First-principles data

LDA run on K2AgP (Cmcm) finished: theoretical smallest direct gap = 1.108 eV
HSE06@PBE run on cubic ZnS, ε_[001] = +3%, uniaxial finished: theoretical smallest direct gap = 3.300 eV [observed: unstrained ZnS (cubic, F-43m): band gap 3.68 eV (298 K)]
HSE06@PBE run on GaYN2 (P-4m2) finished: theoretical smallest direct gap = 2.968 eV
GW (G₀W₀@PBE) run on LiBaAs (P-6m2) finished: theoretical smallest direct gap = 1.135 eV